Calculated properties

| Compound | Space group | System | Method | Remark | Result |
|---|---|---|---|---|---|
| Zr$_3$Ta$_5$C$_8$ | Cm, #8 | neutral tantalum vacancy defect (site 4 of 5), vs. pure elements, 48 atoms/cell | r2SCAN+D3(BJ)-ATM+SOC | doubtful: it includes the strain energy of another functional's geometry | defect formation enthalpy ΔH$_f$ 5.91 eV |
| Ta$_2$PTe$_7$I$_2$ | P1, #1 | two dopants in close proximity | MACE-MPA-0+D3(BJ) (machine-learned potential) | doubtful | energy of the pair relative to the two isolated defects -0.436 eV |
| Ru$_2$Co | P$\bar{6}$m2, #187 | (11$\bar{2}$0)-oriented surface, 6.6 Å slab | DFT-PBEsol | - | electronic density of states near the Fermi level (within about 0.2 eV) 1.470 states/eV per atom; spin polarization near the Fermi level -14.10 %; largest local spin magnetic moment μ$_{spin}$ 1.651 μ_B |
| AgZnTe2 | I-42d | (110) surface, 8.8 Å film | DFT-PBEsol | - | electronic density of states near the Fermi level (within about 0.2 eV) 0.630 states/eV per atom |